DFT results

| Crystal | Space group | System | Method | Remark | Result |
|---|---|---|---|---|---|
| BiInSe3 | No. 160 | nanosheet, layer count 3 | PBE+D3(BJ) | - | hole mass (harmonic mean over directions) 0.549 m_e |
| (001)-oriented LiNbO3 surface | No. 15 | 14.7 Å slab | r²SCAN | - | ionization energy 6.5 eV |
| Hg2ZnTe3 | Imm2 | (010) surface, 20.6 Å film | PET-OMat-S (machine-learned potential) | - | surface energy 0.1 J/m2 |
| (010)-oriented TiVO4 surface | No. 65 | 13.0 Å slab | DFT-LDA | - | net moment 0.2 μB/atom |
| Hf2Zr2TiN5 | No. 166 | - | PET-MAD-S 1.6 (machine-learned potential) | - | energy of formation -1.9 eV/atom |
| (100)-oriented matlockite-type BaFI surface | - | 11.5 Å slab | PBE+D3(BJ) | doubtful: it includes the strain energy of another functional's geometry | surface energy 0.5 J/m2 |
| ordered Ba0.5Sr0.5Si6 | No. 38 | - | PET-MAD-S 1.6 (machine-learned potential) | - | shear modulus (Hill average) 47.71 GPa; Young's modulus (Hill average) 116.8 GPa; highest zone-centre vibration of the computed cell 420.0 cm⁻¹; energy of mixing from SrSi6 and BaSi6 in the Cmcm structure 0.576 meV/atom; Poisson's ratio (Hill average) 0.224; longitudinal speed of sound in a polycrystal 6.277 km/s |
| SnPtS4 | P-3m1 | under +2% of biaxial strain in the (0001) plane | optB88-vdW | - | calculated widest gap near the Fermi level 0.474 eV; calculated gap between filled and empty levels 0.474 eV |